DFT results

Compound, Space group, System, Method, Remark, E − E(P4/mmm ordering) [meV per atom]
orthorhombic CdHgSe₂, "Imma, no. 74", -, vdW-DF-C09, doubtful: it includes the strain energy of another functional's geometry, 11.39
orthorhombic Rh₄AuMg₃, "Cmmm, no. 65", -, BEEF-vdW, doubtful: it includes the strain energy of another functional's geometry, 1.308
orthorhombic Pb₂SeTe, "Imma, no. 74", -, DFT-LDA, doubtful: it includes the strain energy of another functional's geometry, -15.74
orthorhombic La₂AsN, "Imma, no. 74", -, GGA-PBEsol, -, -115.0
tetragonal HfZrNb₂Ga₂, "I4mm, no. 107", -, DFT-LDA, doubtful: it includes the strain energy of another functional's geometry, -0.015
tetragonal V₃MoC₄, "I4/mmm, no. 139", -, GFN1-xTB (tight binding), -, -31.91
tetragonal Ir₃CuAl₄, "I4/mmm, no. 139", "ordered, space group I4/mmm, 42% unlike pairs", OFR2, doubtful: it includes the strain energy of another functional's geometry, 6.043
orthorhombic TiAu₄Zn₃, "Cmmm, no. 65", -, r²SCAN, doubtful: it includes the strain energy of another functional's geometry, 8.241
InGaSe2, R-3m, -, HSE, doubtful: it includes the strain energy of another functional's geometry, -35.04
rhombohedral AuAgSn₄, "R3̄m, no. 166", -, r²SCAN, "doubtful: the cells may differ in a second way, such as a distortion that only some of them made, so their differences needn't come from the stated change", -4.242
InZrN2, Fd-3m, -, MS-B86bl, doubtful: it includes the strain energy of another functional's geometry, 57.06
cubic Ba₃CaS₄, "Pm3̄m, no. 221", -, HSE, -, 15.89
orthorhombic CaSnS₂, "Imma, no. 74", -, HSE, doubtful: it includes the strain energy of another functional's geometry, 22.55